DFT results

Within r²SCAN, Sc6P2Se3S [#12] is found to have an unscreened Drude ħω_p of 3.63 eV, a minimum unscreened ħω_p over polarizations of 2.84 eV, a lowest plasmon energy of 18.39 eV, an absorptance averaged over the solar spectrum in the opaque limit of 54 %, a T_lum (film thickness 10 nm) of 64 % and a bandwidth of hyperbolic dispersion of 0.30 eV. LaMgPt4Al2 [R-3m] was studied in r²SCAN, where its unscreened Drude ħω_p equals 4.84 eV, its minimum unscreened ħω_p over polarizations equals 3.65 eV, its lowest plasmon energy equals 15.25 eV, its plasmonic quality factor −ε1/ε2 at 633 nm equals 0.64, its absorptance averaged over the solar spectrum in the opaque limit equals 33 % and its T_lum (film thickness 10 nm) equals 27 %. Within r²SCAN, yttrium iridium copper phosphide (Y2Ir3CuP4) [#115] is found to have an unscreened Drude ħω_p of 4.15 eV, a minimum unscreened ħω_p over polarizations of 2.64 eV, a lowest plasmon energy of 20.21 eV, an absorptance averaged over the solar spectrum in the opaque limit of 48 %, a T_lum (film thickness 10 nm) of 41 % and a bandwidth of hyperbolic dispersion of 0.00 eV. Within r²SCAN, Sr2PtAu3Zn4 [P-4m2] is found to have an unscreened Drude ħω_p of 5.17 eV, a minimum unscreened ħω_p over polarizations of 3.64 eV, a lowest plasmon energy of 10.49 eV, a plasmonic quality factor −ε1/ε2 at 633 nm of 0.87, an absorptance averaged over the solar spectrum in the opaque limit of 28 % and a T_lum (film thickness 10 nm) of 31 %. Within r2SCAN+rVV10, La8P3NTe4 [R-3m] is found to have an unscreened Drude ħω_p of 2.63 eV, a minimum unscreened ħω_p over polarizations of 1.76 eV, a lowest plasmon energy of 14.45 eV, an absorptance averaged over the solar spectrum in the opaque limit of 67 %, a T_lum (film thickness 10 nm) of 61 % and a bandwidth of hyperbolic dispersion of 0.00 eV. Within r²SCAN, MnPtZn2 intermetallic [#139] is found to have an unscreened Drude ħω_p of 4.73 eV, a lowest plasmon energy of 13.48 eV, an absorptance averaged over the solar spectrum in the opaque limit of 41 %, a T_lum (film thickness 10 nm) of 15 % and a mean interband ε″ (800–2500 nm) of 24. Within r²SCAN, ScRhPt6 intermetallic [#123] is found to have an unscreened Drude ħω_p of 5.03 eV, a minimum unscreened ħω_p over polarizations of 4.81 eV, a plasmonic quality factor −ε1/ε2 at 633 nm of 0.03, an absorptance averaged over the solar spectrum in the opaque limit of 32 %, a T_lum (film thickness 10 nm) of 13 % and a bandwidth of hyperbolic dispersion of 0.00 eV. Mn2IrSi [F-43m] was studied in r²SCAN, where its unscreened Drude ħω_p equals 3.17 eV, its lowest plasmon energy equals 19.51 eV, its absorptance averaged over the solar spectrum in the opaque limit equals 48 %, its T_lum (film thickness 10 nm) equals 23 % and its mean interband ε″ (800–2500 nm) equals 28.